compound  system  method  O Bader charge q (ground state) [e]  O Bader charge variation ΔQ with respect to the perfect lattice [e]
alpha-quartz SiO2  Hg_Si center, charge -2, atom: O with 1 Si at 1.56 Å and 1 Hg at 2.25 Å, 2.2 Å from the defect  r2SCAN  -1.48  0.14